Simulation summary

At the r2SCAN meta-GGA level, Ra2CmF8 in C2/m shows a distance to the next valence band of its spin of 0.09 eV and a distance to the valence top of the other spin of 0.33 eV. According to r2SCAN+rVV10, strontium selenogallate in Cccm has a hole mass (along b) of 0.51 m_e, a hole mass (along a) of 1.1 m_e and a hole mass (along c) of 1.1 m_e. According to r2SCAN meta-GGA, mercury in Cmmm has a reflectance (450 nm) of 64 %, a reflectance (550 nm) of 56 %, a reflectance (633 nm) of 43 % and a reflectance (650 nm) of 39 %. At the r2SCAN meta-GGA level, Pd2Pt5Cu in I4/mmm shows a calculated band gap with spin-orbit coupling of 0.00 eV. According to r2SCAN+rVV10 shifted to the HSE06 gap, Sr2US4 in Pbam has a calculated onset above band gap of 0.23 eV, an onset of direct absorption at 10 per μm of 3.40 eV, a direct absorption at 589 nm of 0.00 per μm and an efficiency of an ideal solar cell 0.5 μm thick by direct absorption of 8.0 %. At the r2SCAN meta-GGA level, Ti2ZnC MAX phase shows a quadrupole coupling size (Zn) of 31.9 MHz, a highest NQR line (Zn) of 9.58 MHz, a field gradient Vzz (C) of 0.19 ×10²¹ V/m² and a field gradient's asymmetry (C) of 0.00. At the r2SCAN+U level, Li3Mn3Ti2O10 in P-1 shows a net magnetic moment of 0.0 μB per atom. According to r2SCAN meta-GGA, the 151Eu Mössbauer resonance in EuNi2Cu3 in P6/mmm has an isomer shift against EuF3 (Eu) of -3.4 mm/s, a quadrupole coupling (Eu) of 7.08 mm/s, a field gradient Vzz (Eu) of 5.63 ×10²¹ V/m² and a field gradient's asymmetry (Eu) of 0.00.